Calculated properties

crystal  case  method  remark  C_Q (e²qQ/h) of ¹¹⁵In [MHz]  electric field gradient asymmetry parameter
InGaZnO4 (amorphous, low density, 5.24 g/cm³)  In atom (bonded to 6 O; 3.08 Å from the defect) at interstitial H (charge +1; as a hydroxyl; nearest metals Ga at 2.4 Å, Zn at 2.4 Å, In at 3.1 Å, Ga at 3.3 Å and Ga at 3.3 Å)  DFT (r2SCAN)  such values missed their lab check, which had only other elements; a learned potential made the glass  -198  0.86